compound; system; method; remark; log10[uptake rate on Ru(0001) / uptake rate on ZrO₂] at 250 °C; log10[uptake rate on Ru(0001) / uptake rate on ZrO₂] at 350 °C
bare Ru(0001) surface against a hydroxylated ZrO₂(1̄11) surface of the monoclinic phase, with 4.5 bridging OH per nm²; "initial uptake of bis(ethylcyclopentadienyl)ruthenium after the inhibitor trimethoxy(propyl)silane (100 Pa; a layer with a one-molecule gap in each cell wherever it stays), precursor pressure of 10 Pa"; transition-state theory on optB88-vdW//r2SCAN+rVV10 (no better than guessing on published processes); "r2SCAN+rVV10 missed its lab check on sticking probabilities; first steps on ideal surfaces, not a film's selectivity; this approach missed its lab check on selectivity; uptake on ZrO2 may be too low"; 20.7; 18.3